Computed values

r²SCAN run on amorphous InGaZnO4, Ga atom (bonded to 4 O; 3.92 Å from the defect) at an O vacancy holding one H (charge -1; as H on metal; the missing O was bonded to 1 In, 1 Ga and 1 Zn; nearest metals Ga at 1.4 Å, In at 1.7 Å, Zn at 2.2 Å, Zn at 3.3 Å and In at 3.5 Å) (remark: not checked against measurements; a learned potential made the glass; metals trap two of the electrons, and in HSE06 such forms are almost never as stable as charge +1; without the cell's charged background, about 0.2 eV higher per unit of positive charge; with the core hole its sign may differ) finished: initial-state Ga 1s binding-energy shift (relative to its element's mean in the defect-free film) = 0.16 eV, initial-state Ga 1s binding-energy shift (relative to the same atom without the defect) = 0.07 eV